Computed values

r2SCAN meta-GGA run on alpha-Al2O3 (space group R-3c), Ta on Al's site, net spin 3 μB at charge -1 and 2 μB at charge -2 (remark: one vibration describes it poorly; from an extrapolated curve; such values missed their lab check) finished: Huang–Rhys factor for lattice relaxation after the charge-state change -1 → -2, evaluated in charge state -2 = 52